First-principles data

At the DFT-r2SCAN level, K4Cd6As5 (I4/mmm) (wavelength: 1550, thickness: 10) shows a contrast of the reflectance between polarisations at 1550 nm of 30 points.